Simulation summary

formula, symmetry, case, functional, remark, result
gas-phase ligand exchange SiH(N(CH3)2)3 + SiH2Cl2 ⟶ SiHCl(N(CH3)2)2 + SiH2ClN(CH3)2, -, -, transition-state theory with Eckart tunneling on r²SCAN-D4//ωB97X-D3(BJ), "not checked against measurements; part of the path wasn't followed, so the barrier may be higher", "log10 of the rate constant in cm³ molecule⁻¹ s⁻¹ (100 °C, high-pressure limit) -22.7; log10 of the rate constant in cm³ molecule⁻¹ s⁻¹ (200 °C, high-pressure limit) -21.3; log10 of the rate constant in cm³ molecule⁻¹ s⁻¹ (300 °C, high-pressure limit) -20.4; log10 of the rate constant in cm³ molecule⁻¹ s⁻¹ (400 °C, high-pressure limit) -19.7"
clean α-Al2O3(0001), -, "F atom (bonded to Ta; one of 2 alike) of intact adsorbed TaF5, coverage 0.73 per nm²", r²SCAN ΔSCF on r²SCAN+rVV10 geometries, not checked against measurements, "core-level F 1s binding-energy shift (relative to F bonded to Ta in gaseous TaF5, a mean over 5 such atoms) -3.22 eV; initial-state part of the F 1s shift (relative to F bonded to Ta in gaseous TaF5, a mean over 5 such atoms) -1.76 eV; final-state (screening) part of the F 1s shift (relative to F bonded to Ta in gaseous TaF5, a mean over 5 such atoms) -1.46 eV"
"hydroxylated monoclinic ZrO2(-111), with 4.5 bridging OH per nm²", -, "reaction O-H* + O-ZrBr3* → (O)2ZrBr2* + HBr (later ligand exchange; following O-H* + ZrBr4 → O-ZrBr3* + HBr; the grafted Zr is bonded to two O and one OH of the surface), 1.33 nm² cell", rev-vdW-DF2//r²SCAN+rVV10, not checked against measurements; may be largely strain; the initial surface has a lower form, "reaction energy (to the separated products) 1.71 eV; reaction energy (to the adsorbed products, before desorption) 1.23 eV"
Ni3Si, Pm-3m, interstitial iron diffusion, PBEsol on r²SCAN geometries, not checked against measurements, "migration barrier (within the (001) plane) 0.31 eV; migration barrier (in all three dimensions) 1.32 eV; solution energy at the highest saddle (against bulk Fe) 4.54 eV; energy of the true interstitial above the lowest form, where it takes a host atom's site 0.13 eV; migration barrier as a true interstitial, never resting on a host atom's site 1.09 eV"
amorphous SiCN:H dielectric whose H atomic fraction is 21% (represented by Si46N32C26H28), -, "reaction Si-C + H2 → Si-H + H-C of one molecule with one Si-C bond, at one 1.9 Å bond picked for a low product, with the attacked Si bonded to 2 N and 2 C, and the leaving C to 3 Si at angles of 110° and 117° to the bond", transition-state theory on r²SCAN+rVV10, not checked against measurements; the glass is a bond-switching model; other bonds change too; no tunnelling or back reaction, "log10 of the prefactor in s⁻¹ (including the zero-point term, 25 °C) 13.4; log10 of the prefactor in s⁻¹ (including the zero-point term, 400 °C) 13.2; log10 of the prefactor in s⁻¹ (including the zero-point term, 900 °C) 13.2"
rhombohedral TiBaO3, R3m, calcium substituting for barium, DD-RSH-CAM, -, "distance from the Ca atom to its nearest neighbour, O (charge +3) 2.41 Å; displacement of the Ca atom from the lattice site (charge +3) 0.39 Å; distance from the Ca atom to its nearest neighbour, O (charge 0) 2.43 Å; displacement of the Ca atom from the lattice site (charge 0) 0.30 Å"
"amorphous multicomponent oxide with In, Ga and Zn cations in a mole ratio of 1:2:1", -, "O atom (bonded to 1 In and 2 Ga; 2.86 Å from the defect) at interstitial H (charge -1; as a hydroxyl; nearest metals Ga at 2.2 Å, Zn at 2.4 Å, Zn at 2.5 Å, Ga at 2.5 Å and Zn at 2.6 Å)", HSE06 on r²SCAN geometries, "such values missed their lab check; a learned potential made the glass; metals trap two of the electrons, and in HSE06 such forms are almost never as stable as charge +1; includes a lasting rearrangement of the glass", quadrupole coupling C_Q of ¹⁷O 5.90 MHz
"β-phase Si3N4(0001) with mixed surface termination, 6.0 NH2 plus 6.0 NH per nm²", -, "etch step (*N)SiF3 + HF(g) + H2O(g) → *NH + H2O(g) + SiF4(g) (HF breaking the last Si-N back bond, with H2O as the proton's relay; once the site has reacted with 2 HF; the site also has a dative bond), 1.50 nm² cell", transition-state theory on HSE06-D3(BJ)//r²SCAN+rVV10, r2SCAN+rVV10 missed its lab check on barriers; the reference surface relaxed to a lower form, "log10 of the rate constant of crossing the barrier in s⁻¹ (from the adsorbed state, 25 °C) -9.0; log10 of the rate constant of crossing the barrier in s⁻¹ (from the adsorbed state, 250 °C) 0.3; log10 of the rate constant of crossing the barrier in s⁻¹ (from the adsorbed state, 600 °C) 5.3"
Si diffusion along the coincidence interface of Rh(111) with O-terminated α-quartz SiO2(0001), -, "matched at 13:4 surface cells, rotated by 13.9°, SiO2 strained by -1.5% and -1.5%", RPBE, "the same calculation in r2SCAN missed its lab check; an idealized interface; metastable, as the host can rebuild around the defect", energy of the Si interstitial or interstitialcy above the most stable state of Si there 1.79 eV
B on Si's site near the interface of Si4O5N2 on Si(001), -, 1.1 Å into the Si from interface 1, HISS, one site in one model; the same calculation in HSE06 missed its lab check, transition level above valence band of Si (+1/-1) 0.88 eV
interstitial-type H defect near the boundary of non-crystalline HfO2 on non-crystalline Al2O3, -, "1.0 Å into the amorphous Al2O3 from interface 1, bonded to 1 O at charge +1, bonded to 1 Al + 1 Hf at charge -1", HSE06, "one site in one model; the H stays a proton, with its electrons on the stack's own atoms; this method missed its lab check", isotropic Hf-177 hyperfine coupling of the atom with the most spin (charge state 0) 122.9 MHz
amorphous In-Ga oxide (In:Ga = 2:1), -, "O atom (bonded to 1 In and 2 Ga; 2.68 Å from the defect) at an O vacancy (charge 0; the missing O was bonded to 1 In and 2 Ga; nearest metals Ga at 1.5 Å, In at 2.1 Å, Ga at 2.1 Å, In at 3.0 Å and In at 3.5 Å)", r2SCAN, such values missed their lab check; a learned potential made the glass, quadrupole coupling C_Q of ¹⁷O 5.89 MHz; field-gradient asymmetry η 0.26
bare Rh(111) surface, -, "band of the Ti-Cl stretch of Cl bonded to Ti (one mode per cell) at the reacting site before the step TiCl3* → TiCl2* + Cl* (earlier: TiCl4 dissociates at its bond to Cl), 1.0 nm² cell", r²SCAN+rVV10, -, mean length of the stretching bonds 2.213 Å; Cartesian force constant between the bond's two atoms (along the bond) 12.5 eV/Å²
SiO2 film on (1-100)-oriented 4H-SiC, -, C atom (bonded to 1 C at 1.29 Å and 2 Si at 1.84 to 1.86 Å; bonded to the added C; 0.7 Å into the amorphous SiO2 from the interface) at interstitial C (charge +2; 1.6 Å into the amorphous SiO2 from the interface) in a stack, r²SCAN ΔSCF on HSE06 geometries, atoms' shifts narrowly missed their lab check; one small model of the interface; includes a wider rearrangement of the stack; atoms move off their sites; includes this model's interface dipole, core-level C 1s binding-energy shift (relative to the mean line inside the 4H-SiC without the defect) 1.66 eV
monoclinic HfO2, -, "copper in an interstitial position adjacent to lanthanum substituting for hafnium, charge -1, spin 1/2, about C1 symmetry, nucleus: Hf with 7 O at 2.10 to 2.26 Å and 1 Cu at 2.69 Å, 2.69 Å from the atom with the most spin", DD-PBE0 on HSE06 geometries, this charge is never the stable one, net spin on the atom (in its Voronoi cell) 0.105 electrons
tetragonal (P42/nmc) HfO2 with Y on 3.12% of the cation sites and F on 1.56% of the anion sites, -, "stress-free, one quasi-random Hf31YO63F cell", LDA, the same calculation in r2SCAN+rVV10 missed its lab check; linear only in small fields; functionals disagree widely, mean static permittivity (at fixed strain) 58.5; lowest principal static permittivity (at fixed strain) 18.5; middle principal static permittivity (at fixed strain) 72.4; highest principal static permittivity (at fixed strain) 84.5
α-quartz SiO2, P3221, "zirconium substituting for silicon adjacent to sulfur substituting for oxygen, net spin 0 μB at charge +2 and 1 μB at charge +1, in a metastable form at charge +2", HSE06, "it has rearranged away from the named sites; a lower electronic state was found; one vibration describes it poorly; such barriers missed their lab check, and real ones can be far lower", Marcus capture barrier (electron capture at charge +2) 1.41 eV; classical capture barrier from the configuration-coordinate curves (hole capture at charge +1) 0.44 eV; Marcus capture barrier (hole capture at charge +1) 0.32 eV
beta-Ga2O3, C2/m, "strontium substituting for gallium, charge 0, spin 1/2, on the Ga site with 6 O at a mean 2.00 Å, about C1 symmetry, nucleus: Ga with 6 O at 1.93 to 2.08 Å, 3.25 Å from the atom with the most spin", PBEsol on HSE06 geometries, "a lower, rearranged state exists", quadrupole coupling eQVzz/h of ⁶⁹Ga 8.93 MHz; net spin on the atom (in its Voronoi cell) -0.002 electrons
interstitial Ba in amorphous Si2N2O, -, mean over cells' lowest sites, r²SCAN+rVV10 on r²SCAN geometries, "not checked against measurements; a learned potential made the glass; the guest binds to a flaw of the glass in some cells; a charge between them is left out, as it didn't stay on the guest", transition level above valence band (+2/0) 1.66 eV
wurtzite GaN, -, "nitrogen vacancy adjacent to beryllium substituting for gallium, charge 0, C3v symmetry, local vibrational mode: the highest of 3, 2-fold degenerate", HSE06 at r²SCAN's lattice, may lie within the host's longitudinal optical band, harmonic wavenumber 788 cm-1
5-fold site on the ScF3(100) surface, -, "reaction Sc* + 3 F* + 2 HI(g) → Sc vacancy + ScFI2(g) + 2 HF(g) at a top Sc atom (originally bonded to 5 F), 1.62 nm² cell", r²SCAN+rVV10, this method missed its lab check on which materials etch; includes a rearrangement of the surface; the vacancy's form may be peculiar to r2SCAN+rVV10, overall reaction energy per atom removed 5.79 eV
addition of H2O to aqueous [B(H3SiO4)(OH)2] with loss of H⁺ to form [B(H3SiO4)(OH)3]⁻, -, "ligand, in any protonation state: silicate", PBE0-D3(BJ)/SMD//B3LYP-D4 with 12 explicit outer waters, the same calculation in ωB97M-V/SMD missed its lab check; the method's mean absolute error on like measurements is 2.2 log units, pKa at 25 °C 6.7
amorphous Ga-Zn-O with Ga:Zn = 1:1, -, "Ga atom (bonded to 4 O; 3.31 Å from the defect) at an O vacancy holding one H (charge -1; as H on metal; the missing O was bonded to 2 Ga and 1 Zn; nearest metals Ga at 1.2 Å, Ga at 1.7 Å, Zn at 2.7 Å, Ga at 3.5 Å and Zn at 3.6 Å)", r2SCAN, "not checked against measurements; a learned potential made the glass; metals trap two of the electrons; without the cell's charged background, about 0.2 eV higher per unit of positive charge; with the core hole its sign may differ", initial-state Ga 1s binding-energy shift (relative to its element's mean in the defect-free film) -0.16 eV; initial-state Ga 1s binding-energy shift (relative to the same atom without the defect) -0.06 eV
wurtzite AlN, P63mc, "C on N's site next to Mg on Al's site, charge 0, spin 1, about Cs symmetry, nucleus: Mg with 3 N at 1.99 Å and 1 C at 2.24 Å, part of the defect, 2.24 Å from the atom with the most spin", r²SCAN on HSE06 geometries, the ground state is unsure, quadrupole coupling eQVzz/h of ²⁵Mg 19.8 MHz; net spin on the atom (in its Voronoi cell) 0.060 electrons